Simulation summary

| Formula | System | Method | Remark | Lower bound on log10 of the oxidized TiN:SiO2 uptake-rate ratio at 350 °C | Upper estimate of the log10 relative uptake rate, surface-oxidized TiN versus SiO2, at 350 °C |
|---|---|---|---|---|---|
| TiN(111) bearing a full monolayer of O on the next N sites, one third of them capped with H, vs. amorphous SiO2 at 4.1 OH/nm² | initial uptake of tricarbonyl(trimethylenemethane)ruthenium after the inhibitor butylphosphonic acid (100 Pa; a layer with a one-molecule gap in each cell wherever it stays), precursor at 10 Pa | transition-state theory on r²SCAN+rVV10 (no better than guessing on published processes) | this method missed its lab check on sticking probabilities; first steps on ideal surfaces, not a film's selectivity; one patch of a glass that a learned potential made; the limits are for a further step that takes 1 s or no time; the reference surface relaxed to a lower form; the slab has a lower form; this approach missed its lab check on selectivity; uptake on SiO2 may be too high; uptake on oxidised TiN is rough | 1.2 | 2.8 |